Formula	System	Method	Remark	Mean Cl-Co ICOHP (added Cl bonded to 3 Co) [eV]	Mean Cl-Co bond order ICOBI (added Cl bonded to 3 Co)
bare Co(0001) following chlorine adsorption, 14.3 × 10¹⁴ cm⁻² Cl added	in-plane supercell area: 0.63 nm2	r²SCAN+rVV10	a rebuilt layer, which a real surface needn't reach; from a provisional projection	-1.54	0.23